crystal; space group; functional; result
strontium silver gold germanide Sr2AgAu6Ge; C2/m; DFT (r2SCAN); "plasma energy 3.76 eV; rms band velocity at the Fermi level 6.49 ×10⁵ m/s; bulk resistivity × electron mean free path 23.9 ×10⁻¹⁶ Ω m²; ħω_p,min 2.71 eV; largest intraband plasma frequency 4.46 eV; resistivity–mean free path product along the best axis 17.4 ×10⁻¹⁶ Ω m²"
barium rhodium germanide Ba2Rh4Ge5; Cmcm; DFT (r2SCAN); "plasma energy 0.97 eV; rms band velocity at the Fermi level 1.84 ×10⁵ m/s; bulk resistivity × electron mean free path 115 ×10⁻¹⁶ Ω m²; ħω_p,min 0.88 eV; largest intraband plasma frequency 1.09 eV; resistivity–mean free path product along the best axis 96.4 ×10⁻¹⁶ Ω m²"
intermetallic CaLaIr4; F-43m; DFT (r2SCAN); "plasma energy 3.18 eV; rms band velocity at the Fermi level 2.56 ×10⁵ m/s; bulk resistivity × electron mean free path 14.1 ×10⁻¹⁶ Ω m²"
intermetallic HfTi5Rh6; Immm; DFT (r2SCAN); "plasma energy 3.60 eV; rms band velocity at the Fermi level 3.13 ×10⁵ m/s; bulk resistivity × electron mean free path 14.9 ×10⁻¹⁶ Ω m²; ħω_p,min 3.21 eV; largest intraband plasma frequency 3.88 eV; resistivity–mean free path product along the best axis 10.4 ×10⁻¹⁶ Ω m²"
Ce2PuO4Te; P4/mmm; r²SCAN+U; "plasma energy 0.42 eV; rms band velocity at the Fermi level 0.71 ×10⁵ m/s; bulk resistivity × electron mean free path 230 ×10⁻¹⁶ Ω m²; ħω_p,min 0.32 eV; largest intraband plasma frequency 0.57 eV; resistivity–mean free path product along the best axis 140 ×10⁻¹⁶ Ω m²"
intermetallic Sc3Pd; Cmcm; DFT (r2SCAN); "plasma energy 2.12 eV; rms band velocity at the Fermi level 2.11 ×10⁵ m/s; bulk resistivity × electron mean free path 25.2 ×10⁻¹⁶ Ω m²; ħω_p,min 1.10 eV; largest intraband plasma frequency 2.62 eV; resistivity–mean free path product along the best axis 17.2 ×10⁻¹⁶ Ω m²"
intermetallic Ta2VRu3; Pmma; DFT (r2SCAN); "plasma energy 4.23 eV; rms band velocity at the Fermi level 4.20 ×10⁵ m/s; bulk resistivity × electron mean free path 12.1 ×10⁻¹⁶ Ω m²; ħω_p,min 2.41 eV; largest intraband plasma frequency 5.13 eV; resistivity–mean free path product along the best axis 8.55 ×10⁻¹⁶ Ω m²"
Sr2Rh3PdGa4; P-4m2; DFT (r2SCAN); "plasma energy 3.83 eV; rms band velocity at the Fermi level 5.23 ×10⁵ m/s; bulk resistivity × electron mean free path 18.3 ×10⁻¹⁶ Ω m²; ħω_p,min 3.02 eV; largest intraband plasma frequency 4.18 eV; resistivity–mean free path product along the best axis 15.5 ×10⁻¹⁶ Ω m²"
intermetallic Sc2Ni3Ga9; C2/c; DFT (r2SCAN); "plasma energy 2.19 eV; rms band velocity at the Fermi level 2.33 ×10⁵ m/s; bulk resistivity × electron mean free path 26.3 ×10⁻¹⁶ Ω m²; ħω_p,min 2.08 eV; largest intraband plasma frequency 2.28 eV; resistivity–mean free path product along the best axis 23.6 ×10⁻¹⁶ Ω m²"
TiIrGa5; P4/mmm; DFT (r2SCAN); "plasma energy 5.22 eV; rms band velocity at the Fermi level 6.73 ×10⁵ m/s; bulk resistivity × electron mean free path 12.5 ×10⁻¹⁶ Ω m²; ħω_p,min 3.98 eV; largest intraband plasma frequency 5.74 eV; resistivity–mean free path product along the best axis 10.4 ×10⁻¹⁶ Ω m²"
intermetallic La2MgAg3Ga4; P-4m2; DFT (r2SCAN); "plasma energy 4.68 eV; rms band velocity at the Fermi level 6.09 ×10⁵ m/s; bulk resistivity × electron mean free path 14.3 ×10⁻¹⁶ Ω m²; ħω_p,min 3.85 eV; largest intraband plasma frequency 5.04 eV; resistivity–mean free path product along the best axis 12.5 ×10⁻¹⁶ Ω m²"
strontium zinc silicide Sr2Zn2Si3; Cmcm; DFT (r2SCAN); "plasma energy 2.35 eV; rms band velocity at the Fermi level 4.48 ×10⁵ m/s; bulk resistivity × electron mean free path 46.3 ×10⁻¹⁶ Ω m²; ħω_p,min 1.35 eV; largest intraband plasma frequency 3.36 eV; resistivity–mean free path product along the best axis 25.9 ×10⁻¹⁶ Ω m²"
bismuth magnesium iridium oxide BiMg2IrO8; Cmmm; DFT (r2SCAN); "plasma energy 0.91 eV; rms band velocity at the Fermi level 1.54 ×10⁵ m/s; bulk resistivity × electron mean free path 97.0 ×10⁻¹⁶ Ω m²; ħω_p,min 0.73 eV; largest intraband plasma frequency 0.99 eV; resistivity–mean free path product along the best axis 80.9 ×10⁻¹⁶ Ω m²"
titanium germanide Ti2Ge; Pnma; DFT (r2SCAN); "plasma energy 2.10 eV; rms band velocity at the Fermi level 2.42 ×10⁵ m/s; bulk resistivity × electron mean free path 28.5 ×10⁻¹⁶ Ω m²; ħω_p,min 1.37 eV; largest intraband plasma frequency 3.03 eV; resistivity–mean free path product along the best axis 14.2 ×10⁻¹⁶ Ω m²"
intermetallic FeNi4Rh; P6/mmm; DFT (r2SCAN); "plasma energy 4.58 eV; rms band velocity at the Fermi level 3.76 ×10⁵ m/s; bulk resistivity × electron mean free path 11.3 ×10⁻¹⁶ Ω m²; ħω_p,min 4.32 eV; largest intraband plasma frequency 5.04 eV; resistivity–mean free path product along the best axis 10.3 ×10⁻¹⁶ Ω m²"
titanium nickel carbide Ti4NiC2; Cmcm; DFT (r2SCAN); "plasma energy 3.15 eV; rms band velocity at the Fermi level 3.19 ×10⁵ m/s; bulk resistivity × electron mean free path 16.4 ×10⁻¹⁶ Ω m²; ħω_p,min 1.54 eV; largest intraband plasma frequency 4.67 eV; resistivity–mean free path product along the best axis 7.88 ×10⁻¹⁶ Ω m²"
intermetallic Mg2CuGa; P21/m; DFT (r2SCAN); "plasma energy 6.27 eV; rms band velocity at the Fermi level 9.45 ×10⁵ m/s; bulk resistivity × electron mean free path 12.5 ×10⁻¹⁶ Ω m²; ħω_p,min 5.30 eV; largest intraband plasma frequency 7.28 eV; resistivity–mean free path product along the best axis 9.52 ×10⁻¹⁶ Ω m²"
Ag6InAl2; C2/c; DFT (r2SCAN); "plasma energy 6.70 eV; rms band velocity at the Fermi level 10.4 ×10⁵ m/s; bulk resistivity × electron mean free path 12.3 ×10⁻¹⁶ Ω m²; ħω_p,min 5.98 eV; largest intraband plasma frequency 7.46 eV; resistivity–mean free path product along the best axis 10.5 ×10⁻¹⁶ Ω m²"
intermetallic CaLa2Pt2; P4/mbm; DFT (r2SCAN); "plasma energy 3.04 eV; rms band velocity at the Fermi level 3.53 ×10⁵ m/s; bulk resistivity × electron mean free path 20.1 ×10⁻¹⁶ Ω m²; ħω_p,min 2.99 eV; largest intraband plasma frequency 3.13 eV; resistivity–mean free path product along the best axis 19.0 ×10⁻¹⁶ Ω m²"
intermetallic Au4Zn5; C2/m; DFT (r2SCAN); "plasma energy 7.95 eV; rms band velocity at the Fermi level 12.3 ×10⁵ m/s; bulk resistivity × electron mean free path 9.91 ×10⁻¹⁶ Ω m²; ħω_p,min 7.74 eV; largest intraband plasma frequency 8.18 eV; resistivity–mean free path product along the best axis 9.41 ×10⁻¹⁶ Ω m²"
Ba4AuS3; Pmmm; r²SCAN+rVV10; "plasma energy 2.05 eV; rms band velocity at the Fermi level 3.30 ×10⁵ m/s; bulk resistivity × electron mean free path 41.4 ×10⁻¹⁶ Ω m²; ħω_p,min 1.67 eV; largest intraband plasma frequency 2.25 eV; resistivity–mean free path product along the best axis 33.8 ×10⁻¹⁶ Ω m²"
titanium nickel sulfide Ti6NiS2; P-62m; DFT (r2SCAN); "plasma energy 2.75 eV; rms band velocity at the Fermi level 3.02 ×10⁵ m/s; bulk resistivity × electron mean free path 20.4 ×10⁻¹⁶ Ω m²; ħω_p,min 1.32 eV; largest intraband plasma frequency 4.39 eV; resistivity–mean free path product along the best axis 8.19 ×10⁻¹⁶ Ω m²"
intermetallic Mg5Ag2In4; Pbam; DFT (r2SCAN); "plasma energy 6.01 eV; rms band velocity at the Fermi level 9.35 ×10⁵ m/s; bulk resistivity × electron mean free path 13.6 ×10⁻¹⁶ Ω m²; ħω_p,min 5.11 eV; largest intraband plasma frequency 7.09 eV; resistivity–mean free path product along the best axis 10.5 ×10⁻¹⁶ Ω m²"
Pd12CuAu3; P4/mmm; DFT (r2SCAN); "plasma energy 5.45 eV; rms band velocity at the Fermi level 4.20 ×10⁵ m/s; bulk resistivity × electron mean free path 8.90 ×10⁻¹⁶ Ω m²; ħω_p,min 5.19 eV; largest intraband plasma frequency 5.58 eV; resistivity–mean free path product along the best axis 8.51 ×10⁻¹⁶ Ω m²"